Simulation summary

gaseous TiOCl, name: chlorooxotitanium
functional: ωB97M-V//ωB97X-D3(BJ)
energy change on structural relaxation of the cation after vertical ionization: -0.65 eV
negative-ion energy change on relaxing from the neutral's geometry: -0.11 eV

gaseous NiPr2, name: diisopropylaminyl radical
functional: ωB97M-V//ωB97X-D3(BJ)
ΔE_relax (cation, neutral geometry → rearranged cation geometry): -3.64 eV
negative-ion energy change on relaxing from the neutral's geometry: -0.17 eV